r2SCAN+rVV10 predicts that a Heusler Co2FeSi(111)/trigonal CaMg2Bi2(0001) junction (remark: this method failed a lab check: work of separation) has a work of separation of 2.55 J/m².

r²SCAN gives Bi in contact with AlSb(001) an interface energy of 0.54 J/m².

r2SCAN+rVV10 with HSE06 band edges predicts that a tetragonal K2MgH4(001)/cubic ScNiSb(100) stack has a valence offset (film less substrate) of -3.17 eV and a conduction offset (film less substrate) of 1.07 eV.

r2SCAN+rVV10 gives a tetragonal ZrH2(101)/cubic Dy2O3(110) junction (remark: this method failed a lab check: work of separation) a work of separation of 1.10 J/m².

a dielectric-dependent hybrid + SOC predicts that Ba0.5Ca0.5TiO3/YSc0.5In0.5O3 on Ba0.5Ca0.5TiO3(001) has a hole barrier from the first layer into the second of 0.312 eV, a computed first layer's gap of 3.390 eV and a computed second layer's gap of 6.551 eV.

r2SCAN+rVV10 gives a hexagonal Ru(0001)/hexagonal GaS(0001) junction (remark: this method failed a lab check: work of separation) a work of separation of 1.07 J/m².

dielectric-dependent PBE0 gives the amorphous ZrN0.19O1.71/Si heterojunction (remark: a learned potential made the glass; this method failed its lab check) a computed insulator gap of 4.737 eV.

r²SCAN predicts that CoSi2 on BP(001) has an interface energy of 1.45 J/m².

r2SCAN+rVV10 predicts that a hexagonal WSe2(0001)/rhombohedral Ba3As2O8(0001) junction has a work of separation of 0.32 J/m², a shortest distance across of 3.59 Å and an interface dipole of 0.32 eV.

r2SCAN+rVV10 gives a hexagonal MoSe2(0001)/TiO2(110) (P42/mnm) junction a work of separation of 0.31 J/m², a shortest distance across of 3.13 Å and an interface dipole of -0.14 eV.

HSE predicts that Cl in an interstitial site at the interface between TiGe2(010) and the Ge(001) substrate (1.24×10¹⁴ atoms/cm²) (remark: another sort of site lies lower; an idealized interface; the same calculation in r2SCAN failed its lab check) has an electron barrier of 0.54 eV and a hole barrier of 0.21 eV.

r2SCAN+rVV10 predicts that Pt(001) on a Ta2O5(111) (B-type pentoxide structure) substrate has a spacing of 1.81 Å.

r²SCAN gives RhGe on AlN(10-10) an interface energy of 2.48 J/m².

r²SCAN predicts that amorphous Ta0.7Ga0.3O2.2 on GaN (remark: a learned potential made the glass) has an insulator density of 6.275 g/cm³ and an insulator's optical permittivity of 3.552.

dielectric-dependent PBE0 gives the amorphous Ti0.6Ga0.4O1.1N0.47/GaN heterojunction (remark: a learned potential made the glass) a computed insulator gap of 3.640 eV.

r2SCAN+rVV10 with HSE06 band edges gives GaS on ZrNI an electron barrier from the lower sheet into the upper of 0.684 eV.